First-principles data

SrHf2F10 (space group C2/c)
functional: r2SCAN
pressure derivative of the band gap: 60.0 meV/GPa
theoretical V(dE_g/dV): -2.57 eV
theoretical rate of change of the minimum vertical gap with the natural logarithm of volume: -2.57 eV
hydrostatic bulk modulus: 42.9 GPa

BaCaAl4O8 (space group Imm2)
functional: r2SCAN
pressure derivative of the band gap: 61.8 meV/GPa
theoretical V(dE_g/dV): -5.86 eV
theoretical rate of change of the minimum vertical gap with the natural logarithm of volume: -5.52 eV
hydrostatic bulk modulus: 94.8 GPa